At the LAK on r2SCAN geometries level, Cl_O-doped MgZnO<sub>2</sub> (Pmc21) at 3.12% site fraction, 1.3×10²¹ Cl/cm³ (ordered alloy, periodic array of neutral dopants, site beside 2 Mg and 2 Zn, at the undoped r2SCAN lattice, site symmetry m, no spin-orbit coupling) (remark: not checked against measurements; another form is close in energy, and other methods may prefer it) shows a ΔE<sub>VBM</sub> (doped minus undoped, host cores aligned) of -0.048 eV, a fraction of spectral weight preserved at the valence band edge of 92 %, a proportion of the VBM wavefunction residing on Cl of 0.3 %, a doping-induced conduction band edge shift (aligned at the host cores) of 0.025 eV, a fraction of spectral weight preserved at the conduction band edge of 98 % and a Cl contribution to the conduction band minimum of 1.5 %. At the r2SCAN level, Br_Se-doped wurtzite CdSe (P63mc, 2.78% of Se sites, 4.9×10²⁰ cm⁻³) (neutral dopant repeated periodically, cell clamped at the dopant-free r2SCAN+rVV10 lattice, SO coupling ignored) (remark: not checked against measurements) shows a ΔE<sub>VBM</sub> (doped minus undoped, host cores aligned) of -0.033 eV, a fraction of spectral weight preserved at the valence band edge of 95 %, a proportion of the VBM wavefunction residing on Br of 0.3 %, a doping-induced conduction band edge shift (aligned at the host cores) of -0.051 eV, a fraction of spectral weight preserved at the conduction band edge of 100 % and a Br contribution to the conduction band minimum of 0.7 %. At the TASK on r2SCAN geometries level, Zn<sub>2</sub>SnO<sub>4</sub> (P<sub>4122</sub>) with 6.25% of the Zn sites occupied by Ce (1.5×10²¹ cm⁻³) (ordered array of neutral impurities, 4 nearest-neighbor O, pure host's r2SCAN lattice, local symmetry 2, spin-orbit coupling neglected) (remark: not checked against measurements) shows a ΔE<sub>VBM</sub> (doped minus undoped, host cores aligned) of -0.073 eV, a fraction of spectral weight preserved at the valence band edge of 94 %, a proportion of the VBM wavefunction residing on Ce of 0.2 %, a valence-band-edge spin splitting ΔE<sub>v</sub> (minority − majority) of 0.000 eV, a doping-induced conduction band edge shift (aligned at the host cores) of 0.037 eV and a fraction of spectral weight preserved at the conduction band edge of 91 %. According to HSE06 on r2SCAN geometries, the F-43m CdTe host with lithium incorporated at 3.12% of the cadmium lattice positions (4.5×10²⁰ cm⁻³) (neutral dopant repeated periodically, cell clamped at the dopant-free r2SCAN+rVV10 lattice, SO coupling ignored) (remark: not checked against measurements) has a ΔE<sub>VBM</sub> (doped minus undoped, host cores aligned) of 0.043 eV, a fraction of spectral weight preserved at the valence band edge of 99 %, a proportion of the VBM wavefunction residing on Li of 0.2 %, a doping-induced conduction band edge shift (aligned at the host cores) of 0.090 eV, a fraction of spectral weight preserved at the conduction band edge of 98 % and a Li contribution to the conduction band minimum of 0.3 %. According to r2SCAN, heavily silicon-doped GaAlAs<sub>2</sub> (P-4m2) with 12.5% aluminum-site substitution (1.4×10²¹ cm⁻³) (chemically ordered alloy, periodic neutral impurities, r2SCAN lattice of the undoped host, spin-orbit coupling neglected) (remark: not checked against measurements) has a ΔE<sub>VBM</sub> (doped minus undoped, host cores aligned) of -0.073 eV, a fraction of spectral weight preserved at the valence band edge of 99 %, a proportion of the VBM wavefunction residing on Si of 0.8 %, a doping-induced conduction band edge shift (aligned at the host cores) of -0.088 eV, a fraction of spectral weight preserved at the conduction band edge of 98 % and a Si contribution to the conduction band minimum of 1.9 %. At the TASK on r2SCAN geometries level, the F-43m InSb host with calcium incorporated at 3.12% of the indium lattice positions (4.5×10²⁰ cm⁻³) (neutral dopant repeated periodically, cell clamped at the dopant-free r2SCAN+rVV10 lattice, SO coupling ignored) (remark: not checked against measurements) shows a ΔE<sub>VBM</sub> (doped minus undoped, host cores aligned) of 0.020 eV, a fraction of spectral weight preserved at the valence band edge of 97 %, a proportion of the VBM wavefunction residing on Ca of 1.2 %, a doping-induced conduction band edge shift (aligned at the host cores) of 0.115 eV, a fraction of spectral weight preserved at the conduction band edge of 89 % and a Ca contribution to the conduction band minimum of 0.1 %. According to LAK on r2SCAN geometries, Zn<sub>2</sub>SnO<sub>4</sub> (P<sub>4122</sub>) with 6.25% of the Zn sites occupied by Ga (1.5×10²¹ cm⁻³) (ordered array of neutral impurities, 6 nearest-neighbor O, pure host's r2SCAN lattice, local symmetry 2, spin-orbit coupling neglected) (remark: not checked against measurements; another form is close in energy, and other methods may prefer it) has a ΔE<sub>VBM</sub> (doped minus undoped, host cores aligned) of -0.085 eV, a fraction of spectral weight preserved at the valence band edge of 92 %, a proportion of the VBM wavefunction residing on Ga of 0.2 %, a doping-induced conduction band edge shift (aligned at the host cores) of -0.122 eV, a fraction of spectral weight preserved at the conduction band edge of 99 % and a Ga contribution to the conduction band minimum of 2.6 %. According to TASK on r2SCAN geometries, InSb (F-43m) with Si on 3.12% of the Sb sites (4.5×10²⁰ cm⁻³) (periodic array of neutral dopants, at the undoped r2SCAN+rVV10 lattice, no spin-orbit coupling) (remark: not checked against measurements) has a ΔE<sub>VBM</sub> (doped minus undoped, host cores aligned) of 0.046 eV, a fraction of spectral weight preserved at the valence band edge of 99 %, a proportion of the VBM wavefunction residing on Si of 1.5 %, a doping-induced conduction band edge shift (aligned at the host cores) of 0.056 eV, a fraction of spectral weight preserved at the conduction band edge of 100 % and a Si contribution to the conduction band minimum of 1.4 %. According to r2SCAN, Pb-doped 3C-SiC (F-43m) with 6.25% of the Si sites substituted (3.0×10²¹ cm⁻³) (regularly spaced neutral dopants, constrained to the pristine r2SCAN cell, no SO coupling) (remark: not checked against measurements) has a ΔE<sub>VBM</sub> (doped minus undoped, host cores aligned) of 0.046 eV, a fraction of spectral weight preserved at the valence band edge of 81 %, a proportion of the VBM wavefunction residing on Pb of 6.3 %, a doping-induced conduction band edge shift (aligned at the host cores) of 0.123 eV, a fraction of spectral weight preserved at the conduction band edge of 91 % and a Pb contribution to the conduction band minimum of 6.2 %. At the r2SCAN level, GaN (space group P63mc) doped with 1.2×10²¹ cm⁻³ Zr (2.78% of the Ga sublattice) (regularly spaced neutral dopants, constrained to the pristine r2SCAN cell, no SO coupling) (remark: not checked against measurements) shows a ΔE<sub>VBM</sub> (doped minus undoped, host cores aligned) of -0.072 eV, a fraction of spectral weight preserved at the valence band edge of 92 %, a proportion of the VBM wavefunction residing on Zr of 0.3 %, a doping-induced conduction band edge shift (aligned at the host cores) of -0.009 eV, a fraction of spectral weight preserved at the conduction band edge of 97 % and a Zr contribution to the conduction band minimum of 0.5 %. At the r2SCAN level, the F-43m GaSb host with tellurium incorporated at 3.12% of the antimony lattice positions (5.5×10²⁰ cm⁻³) (neutral dopant repeated periodically, cell clamped at the dopant-free r2SCAN+rVV10 lattice, SO coupling ignored) (remark: not checked against measurements) shows a ΔE<sub>VBM</sub> (doped minus undoped, host cores aligned) of -0.066 eV, a fraction of spectral weight preserved at the valence band edge of 99 %, a proportion of the VBM wavefunction residing on Te of 1.8 %, a doping-induced conduction band edge shift (aligned at the host cores) of -0.071 eV, a fraction of spectral weight preserved at the conduction band edge of 99 % and a Te contribution to the conduction band minimum of 2.8 %. According to r2SCAN, cubic SrTiO<sub>3</sub> (Pm-3m) doped with Ge on 3.7% of the Ti sites (6.2×10²⁰ cm⁻³) (regularly spaced neutral dopants, constrained to the pristine r2SCAN cell, no SO coupling) (remark: not checked against measurements) has a ΔE<sub>VBM</sub> (doped minus undoped, host cores aligned) of 0.008 eV, a fraction of spectral weight preserved at the valence band edge of 100 %, a proportion of the VBM wavefunction residing on Ge of 0.0 %, a doping-induced conduction band edge shift (aligned at the host cores) of 0.023 eV, a fraction of spectral weight preserved at the conduction band edge of 88 % and a Ge contribution to the conduction band minimum of 0.0 %. According to r2SCAN, substitutionally In-doped w-CdSe (P6_3mc), In on 6.25% of the Cd sites, 1.1×10²¹ cm⁻³ (neutral dopant repeated periodically, cell clamped at the dopant-free r2SCAN+rVV10 lattice, SO coupling ignored) (remark: not checked against measurements) has a ΔE<sub>VBM</sub> (doped minus undoped, host cores aligned) of -0.046 eV, a fraction of spectral weight preserved at the valence band edge of 94 %, a proportion of the VBM wavefunction residing on In of 0.2 %, a doping-induced conduction band edge shift (aligned at the host cores) of -0.212 eV, a fraction of spectral weight preserved at the conduction band edge of 92 % and an In contribution to the conduction band minimum of 14 %. At the LAK on r2SCAN geometries level, diamond (Fd-3m) with As_C defects at a concentration of 2.8×10²¹ cm⁻³ (site fraction 1.56%) (regularly spaced neutral dopants, constrained to the pristine r2SCAN cell, no SO coupling) (remark: not checked against measurements) shows a ΔE<sub>VBM</sub> (doped minus undoped, host cores aligned) of 0.003 eV, a fraction of spectral weight preserved at the valence band edge of 97 %, a proportion of the VBM wavefunction residing on As of 2.4 %, a doping-induced conduction band edge shift (aligned at the host cores) of -0.220 eV, a fraction of spectral weight preserved at the conduction band edge of 97 % and an As contribution to the conduction band minimum of 8.4 %. According to HSE06 on r2SCAN geometries, GaAs (F-43m) with Ca on 3.12% of the Ga sites (6.9×10²⁰ cm⁻³) (periodic array of neutral dopants, at the undoped r2SCAN lattice, no spin-orbit coupling) (remark: not checked against measurements) has a ΔE<sub>VBM</sub> (doped minus undoped, host cores aligned) of 0.074 eV, a fraction of spectral weight preserved at the valence band edge of 92 %, a proportion of the VBM wavefunction residing on Ca of 2.4 %, a doping-induced conduction band edge shift (aligned at the host cores) of 0.045 eV, a fraction of spectral weight preserved at the conduction band edge of 90 % and a Ca contribution to the conduction band minimum of 0.0 %. At the TASK on r2SCAN geometries level, cubic SrTiO<sub>3</sub> (Pm-3m) with Y at 12.5% of the Sr positions and a dopant density of 2.1 × 10²¹ /cm³ (regularly spaced neutral dopants, constrained to the pristine r2SCAN cell, no SO coupling) (remark: not checked against measurements; forms that distort the whole host were lower) shows a ΔE<sub>VBM</sub> (doped minus undoped, host cores aligned) of -0.109 eV, a fraction of spectral weight preserved at the valence band edge of 98 %, a proportion of the VBM wavefunction residing on Y of 0.2 %, a doping-induced conduction band edge shift (aligned at the host cores) of 0.125 eV, a fraction of spectral weight preserved at the conduction band edge of 99 % and an Y contribution to the conduction band minimum of 0.9 %. According to TASK on r2SCAN geometries, α-Ga<sub>2</sub>O<sub>3</sub>:Nb (R-3c) with Nb_Ga on 3.12% of Ga sites, 1.3×10²¹ cm⁻³ (regularly spaced neutral dopants, constrained to the pristine r2SCAN cell, no SO coupling) (remark: not checked against measurements) has a ΔE<sub>VBM</sub> (doped minus undoped, host cores aligned) of -0.033 eV, a fraction of spectral weight preserved at the valence band edge of 97 %, a proportion of the VBM wavefunction residing on Nb of 0.1 %, a valence-band-edge spin splitting ΔE<sub>v</sub> (minority − majority) of 0.004 eV, a doping-induced conduction band edge shift (aligned at the host cores) of 0.102 eV and a fraction of spectral weight preserved at the conduction band edge of 96 %. At the LAK on r2SCAN geometries level, InAlP2 (P-4m2) with Si on 1.56% of the P sites (3.4×10²⁰ cm⁻³) (ordered alloy, periodic array of neutral dopants, at the undoped r2SCAN lattice, no spin-orbit coupling) (remark: not checked against measurements) shows a ΔE<sub>VBM</sub> (doped minus undoped, host cores aligned) of 0.034 eV, a fraction of spectral weight preserved at the valence band edge of 83 %, a proportion of the VBM wavefunction residing on Si of 4.0 %, a valence-band-edge spin splitting ΔE<sub>v</sub> (minority − majority) of -0.058 eV, a doping-induced conduction band edge shift (aligned at the host cores) of 0.008 eV and a fraction of spectral weight preserved at the conduction band edge of 100 %. According to LAK on r2SCAN geometries, Si3Ge (P-4m2) with P on 1.04% of the Si sites (3.8×10²⁰ cm⁻³) (ordered alloy, periodic array of neutral dopants, site beside 4 Si, at the undoped r2SCAN lattice, site symmetry -42m, no spin-orbit coupling) (remark: not checked against measurements; another form is close in energy, and other methods may prefer it) has a ΔE<sub>VBM</sub> (doped minus undoped, host cores aligned) of -0.025 eV, a fraction of spectral weight preserved at the valence band edge of 99 %, a proportion of the VBM wavefunction residing on P of 0.5 %, a doping-induced conduction band edge shift (aligned at the host cores) of -0.024 eV, a fraction of spectral weight preserved at the conduction band edge of 99 % and a P contribution to the conduction band minimum of 0.7 %. At the LAK on r2SCAN geometries level, Si<sub>3</sub>Ge in the P-4m2 structure with 3.12% substitution of Ge by In (3.8×10²⁰ cm⁻³) (chemically ordered alloy, periodic neutral impurities, r2SCAN lattice of the undoped host, spin-orbit coupling neglected) (remark: not checked against measurements) shows a ΔE<sub>VBM</sub> (doped minus undoped, host cores aligned) of 0.141 eV, a fraction of spectral weight preserved at the valence band edge of 81 %, a proportion of the VBM wavefunction residing on In of 7.2 %, a doping-induced conduction band edge shift (aligned at the host cores) of 0.026 eV, a fraction of spectral weight preserved at the conduction band edge of 98 % and an In contribution to the conduction band minimum of 0.9 %. At the LAK on r2SCAN geometries level, GaAlAs<sub>2</sub> in the P-4m2 structure with 6.25% substitution of Al by Be (6.8×10²⁰ cm⁻³) (chemically ordered alloy, periodic neutral impurities, r2SCAN lattice of the undoped host, spin-orbit coupling neglected) (remark: not checked against measurements) shows a ΔE<sub>VBM</sub> (doped minus undoped, host cores aligned) of 0.082 eV, a fraction of spectral weight preserved at the valence band edge of 99 %, a proportion of the VBM wavefunction residing on Be of 0.8 %, a doping-induced conduction band edge shift (aligned at the host cores) of 0.041 eV, a fraction of spectral weight preserved at the conduction band edge of 100 % and a Be contribution to the conduction band minimum of 0.3 %. At the HSE06 on r2SCAN geometries level, Si:Se (Fd-3m, [Se] = 3.9×10²⁰ cm⁻³, 0.781% of Si sites) (regularly spaced neutral dopants, constrained to the pristine r2SCAN cell, no SO coupling) (remark: not checked against measurements; its carriers are neither clearly free nor bound) shows a ΔE<sub>VBM</sub> (doped minus undoped, host cores aligned) of -0.042 eV, a fraction of spectral weight preserved at the valence band edge of 98 % and a proportion of the VBM wavefunction residing on Se of 0.7 %. At the TASK on r2SCAN geometries level, Zn2SnO4 (P4122) with Sb on 12.5% of the Sn sites (1.5×10²¹ cm⁻³) (periodic array of neutral dopants, at the undoped r2SCAN lattice, no spin-orbit coupling) (remark: not checked against measurements) shows a ΔE<sub>VBM</sub> (doped minus undoped, host cores aligned) of -0.056 eV, a fraction of spectral weight preserved at the valence band edge of 99 %, a proportion of the VBM wavefunction residing on Sb of 0.1 %, a doping-induced conduction band edge shift (aligned at the host cores) of -0.214 eV, a fraction of spectral weight preserved at the conduction band edge of 97 % and a Sb contribution to the conduction band minimum of 7.4 %. According to LAK on r2SCAN geometries, GaAlAs2 (P-4m2) with Cd on 12.5% of the Al sites (1.4×10²¹ cm⁻³) (ordered alloy, periodic array of neutral dopants, at the undoped r2SCAN lattice, no spin-orbit coupling) (remark: not checked against measurements) has a ΔE<sub>VBM</sub> (doped minus undoped, host cores aligned) of 0.215 eV, a fraction of spectral weight preserved at the valence band edge of 85 %, a proportion of the VBM wavefunction residing on Cd of 5.7 %, a doping-induced conduction band edge shift (aligned at the host cores) of 0.068 eV, a fraction of spectral weight preserved at the conduction band edge of 97 % and a Cd contribution to the conduction band minimum of 0.5 %.